Computed values

formula, symmetry, case, method, result, experiment
SnSr3Se, Pm-3m, -, hybrid DFT (HSE06), V/N 38.9 Å³ per atom, -
SrCa2Tl4O9, R32, -, MACE-MPA-0+D3(BJ) (machine-learned potential), lowest optical-branch frequency at the BZ center (negative for an imaginary mode) -79.58 1/cm, -
CuRu4Ta3, Pmmm, -, DFT (PBEsol), density of states within about 0.2 eV of the Fermi energy 0.360 states/eV per atom, -
BeLiNaGeSe4, I-4, -, DFT (LDA), mh* (harmonic average over directions) 0.643 m₀, -
Mn4NiC2As, P-6m2, -, DFT (r2SCAN), formation energy from the elements -0.03 eV per atom, -
SnGe5Pb2, Pmm2, -2.25% axial strain along [001] at fixed cross-section, DFT (r2SCAN), density of states within about 0.2 eV of the Fermi energy 0.106 states/eV per atom; elastic strain energy 3.928 meV atom⁻¹; uniaxial stress σ (positive in tension) -1.834 GPa, -
Zr2Al2Se3S3, Pm, -, DFT (r2SCAN), bulk modulus 48 GPa, -
Mn4WHf, F-43m, +3% [111] uniaxial strain, PBEsol+DMFT, largest lasting magnetic moment of any d shell in the paramagnetic regime 0.803 Bohr magnetons; largest instantaneous d-shell moment m_inst 2.167 Bohr magnetons; m*/m_band 1.655, -
SnZnSb2, I-42d, -1.5% [100] uniaxial strain, hybrid DFT (HSE06), calculated minimum direct energy gap 0.449 eV; elastic strain energy 1.093 meV atom⁻¹; uniaxial stress σ (positive in tension) -0.721 GPa, "unstrained SnZnSb2 (chalcopyrite, I-42d): band gap 0.4 eV"
PtPdRb2O4, C2, "ordered, space group C2", DFT (r2SCAN), crystallographic density Dx 5.174 g/cm^3; mean nearest-neighbour distance 2.178 Å; lattice parameter along the a axis 12.91 Å; b lattice parameter 12.04 Å; length of lattice vector c 7.661 Å; angle between the a and c axes of the conventional cell 119.8 degrees, -
GaZnCu2Y4, R-3m, -, DFT (LDA), density of states within about 0.2 eV of the Fermi energy 0.962 states/eV per atom, -
GaInAg2S4, I-42m, -, hybrid DFT (HSE06), calculated energy band gap 1.56 eV, -